DFT results

W₂RuIr₉ [P4/mmm, tetragonal] | DFT-r2SCAN | enthalpy of formation: -0.20 eV atom⁻¹
Zr8Rh [I4/mmm] | DFT-r2SCAN | enthalpy of formation: -0.10 eV atom⁻¹
ScTi2P [Cmcm] | DFT-r2SCAN | enthalpy of formation: -0.88 eV atom⁻¹
MoSeI [F4̄3m, cubic] | DFT-r2SCAN | enthalpy of formation: -0.59 eV atom⁻¹
BaLa2Ni9 [R-3m] | DFT-r2SCAN | enthalpy of formation: -0.10 eV atom⁻¹
Sc₆Cu₅Ag [Cmmm, orthorhombic] | DFT-r2SCAN | enthalpy of formation: -0.26 eV atom⁻¹
C₆H₈O₅ [P2/c, monoclinic] | r2SCAN+rVV10 | enthalpy of formation: -0.61 eV atom⁻¹
NaTlF₄ [P3₁21, trigonal] | DFT-r2SCAN | enthalpy of formation: -2.37 eV atom⁻¹
Y2NiPt [Pmc21] | DFT-r2SCAN | enthalpy of formation: -0.87 eV atom⁻¹
InUBr₆ [R3̄, rhombohedral] | r2SCAN+U | enthalpy of formation: -1.25 eV atom⁻¹
Li₄MgRh₃O₈ [R3̄m, rhombohedral] | DFT-r2SCAN | enthalpy of formation: -1.69 eV atom⁻¹
TiVFe₂ [Fm3̄m, cubic] | DFT-r2SCAN | enthalpy of formation: -0.14 eV atom⁻¹
Tl₂CuSnCl₆ [Fm3̄m, cubic] | r2SCAN+rVV10 | enthalpy of formation: -1.11 eV atom⁻¹
La₃Cu₂Si₄ [C2/m, monoclinic] | DFT-r2SCAN | enthalpy of formation: -0.77 eV atom⁻¹
Li₄MnCr₃O₈ [C2/m, monoclinic] | r2SCAN+U | enthalpy of formation: -2.34 eV atom⁻¹
K₄ScPu₃S₈ [R3̄m, rhombohedral] | r2SCAN+rVV10 | enthalpy of formation: -1.99 eV atom⁻¹
C₁₀H₁₀Cl₄MnN₂ [C2/c, monoclinic] | r2SCAN+rVV10 | enthalpy of formation: -0.34 eV atom⁻¹
Cr₃VTe₈ [P1̄, triclinic] | r2SCAN+rVV10 | enthalpy of formation: -0.37 eV atom⁻¹
Sr10O(PO4)6 [P3] | DFT-r2SCAN | enthalpy of formation: -3.14 eV atom⁻¹
NaCu2HgCl6 [C2/c] | r2SCAN+U+rVV10 | enthalpy of formation: -0.97 eV atom⁻¹
Ce₃FeInS₇ [P6₃, hexagonal] | DFT-r2SCAN | enthalpy of formation: -1.75 eV atom⁻¹
LaSc2Cu2Ga2 [R-3m] | DFT-r2SCAN | enthalpy of formation: -0.47 eV atom⁻¹
Pt₅AgZn₆ [Cmmm, orthorhombic] | DFT-r2SCAN | enthalpy of formation: -0.53 eV atom⁻¹
LaCuGa [P6̄m2, hexagonal] | DFT-r2SCAN | enthalpy of formation: -0.49 eV atom⁻¹